O vacancy in the near-interface region of amorphous Al2O3 on (001)-oriented bixbyite In2O3, layer: amorphous Al2O3, distance from interface 2: 5.1 Å, bonded atoms: 3 Al
functional: r2SCAN
remark: one site in one model; one charge is only metastable; a nearby site is lower; a lower state of another sort isn't counted; the defect moves or rebonds away from this site; a lower structure may be missing; the same calculation in HSE06 missed its lab check
transition level above valence band of bixbyite In2O3 (+2/+1): 3.72 eV
transition level above valence band of bixbyite In2O3 (+2/0): 3.35 eV

zinc-blende BP (space group F-43m), interstitial C, neutral, 1e20 defects/cm³
functional: HSE06 (partly with r2SCAN force constants) + T-matrix and Boltzmann transport
remark: the same calculation in r2SCAN missed its lab check; from a small supercell, whose images affect the defect strongly
reduction of the lattice thermal conductivity at 300 K: 75 %
added thermal resistivity at 300 K: 5.6 m K/kW

aqueous cleavage of the Si-H bond of Si(CH3)3-H (a cluster model of hydrogen-rich SiC or SiCO) by water, 3 additional explicit water molecules, pure water, direct pathway without an adduct
functional: DLPNO-CCSD(T)/CBS//B3LYP-D4 plus ωB97M-V/SMD solvation
remark: this method missed its lab check
Gibbs energy of the reactant complex relative to the separated reactants (25 °C): 22.6 kJ/mol
Gibbs energy of the first transition state relative to the separated reactants (Si-O forms and Si-H breaks, 25 °C): 171.9 kJ/mol
Gibbs energy of the intermediate relative to the separated reactants (with the bond broken and a new group on the center, 25 °C): 167.7 kJ/mol
Gibbs energy of the second transition state relative to the separated reactants (H transfer, 25 °C): 186.5 kJ/mol
Gibbs energy of the product complex relative to the separated reactants (25 °C): -57.6 kJ/mol

aqueous cleavage of the Si-Si bond of SiH3-SiH3 (a cluster model of silicon) by water, microsolvated with 1 extra H2O, in neat H2O, adduct-free direct route
functional: ωB97M-V/C-PCM//B3LYP-D4
remark: this method missed its lab check; the change with temperature is unreliable
log10 of the Eyring rate per bond in s⁻¹ (80 °C, in pure water): -11.4
log10 of the Eyring rate per bond in s⁻¹ (160 °C, in pure water): -8.0

CuAu-type In0.5Ga0.5As, niobium substituting for gallium, ordered alloy, ground-state structure in each charge state
functional: DD-r2SCAN
remark: not checked against measurements
transition level above valence band (+1/0): 0.39 eV
pressure coefficient of the transition level's height above the valence band (+1/0): -3 meV/GPa
pressure coefficient of the transition level's depth below the conduction band (+1/0): 103 meV/GPa

NbN (niobium nitride) (space group Fm-3m), tensile loading in the [221] direction, uniaxial stress state
functional: r2SCAN
remark: in r2SCAN the structure is unstable, or nearly so, even before it's strained
true tensile stress (at 1% tensile strain): 1.97 GPa
true tensile stress (at 2.5% tensile strain): 5.21 GPa
true tensile stress (at 5% tensile strain): 10.4 GPa
true tensile stress (at 6.2% tensile strain): 12.4 GPa
true tensile stress (at 7.5% tensile strain): 13.6 GPa
true tensile stress (at 8.1% tensile strain): 13.4 GPa

regular Si-Si bond with added NH near the interface of SiO2 on Si(001), 0.2 Å into the a-SiO2 from interface 2
functional: HSE06
remark: one site in one model; a lower structure may be missing; not checked against measurements
passivation reaction energy (negative if exothermic) exchanging atoms with N2 molecules and H2 molecules (Fermi level at mid-gap of Si): -1.03 eV
passivation reaction energy (negative if exothermic) from NH3, releasing H2 (Fermi level at mid-gap of Si): 0.08 eV

ZnTe (zinc telluride) (space group F-43m), hydrogen interstitial complexed with chlorine substituting for tellurium, most stable configuration of each charge state
functional: r2SCAN
remark: the pair may not be bound; not checked against measurements
lowest principal value of the elastic dipole (positive if it expands the crystal) (charge +2, Fermi level at the valence band top): 7.2 eV
middle principal value of the elastic dipole (positive if it expands the crystal) (charge +2, Fermi level at the valence band top): 8.4 eV
highest principal value of the elastic dipole (positive if it expands the crystal) (charge +2, Fermi level at the valence band top): 9.2 eV